Simulation summary

We ran HSE on Se_Cl in tetragonal Sr₂HFCl₂ (P4̄m2) (1 of 16 replaced) and found that its cell length a is 4.139 angstrom, its cell parameter along the c axis is 7.014 angstrom, its average of the 9 shortest interatomic distances from the doping site is 3.143 angstrom and its atomic volume change ΔΩ/Ω0 is 0.903 %.
When Mg4As3P5 (P1) is calculated with GGA-PBEsol, the hole eff. mass (directional harmonic avg.) is 0.828 m_0, the VRH shear modulus G is 19.28 GPa, the polycrystalline Young's modulus (Hill) is 51.45 GPa, the highest Γ-point phonon frequency of the simulation cell is 457.6 cm⁻¹, the mixing energy relative to MgP₂ and MgAs₂ in the Pna21 structure is 18.84 meV/atom and the ν_VRH is 0.334.
We ran HSE on Si_Ge (site 1 of 2) in orthorhombic germanium disulphide (GeS₂) (Fdd2) (1 of 12 replaced) (remark: doubtful: it includes the strain energy of another functional's geometry) and found that its ΔE_sub is -0.97 eV.
When hexagonal La₂CrAl₃(101̄0) (P6₃/mmc) (14.8 Å slab) is calculated with N12, the work function Φ is 2.49 eV.
Experimentally, undoped PbSe (Fm-3m) has a band gap of 0.28 eV (direct). We ran DFT-LDA on Hf_Pb in rock-salt lead monoselenide (1 of 16 replaced) and found that its computed width of the largest electronic gap close to EF is 0.433 eV and its computed electronic gap between occupied and empty levels is 0.000 eV.
We ran HSE on trigonal TiNbCSn (P3̄m1) and found that its near-Fermi-level density of states (DOS, window half-width ≈ 0.4 eV) is 0.390 states/eV per atom.
We ran GGA-PBEsol on orthorhombic VW₅Mo₆(0 0 1) (Immm) (6.6 Å slab) and found that its work function Φ is 4.88 eV.
When Krᵢ⁰ in monoclinic PdCuP₂O₇ (C2) (periodic cell with 33 atoms) is calculated with LDA+U (remark: not the ground state), the near-Fermi-level density of states (DOS, window half-width ≈ 0.4 eV) is 0.257 states/eV per atom, the spin polarization near the Fermi level is -20.30 %, the net spin magnetic moment per cell is 3.004 μ_B and the largest local magnetic moment (spin contribution) is 0.731 μ_B.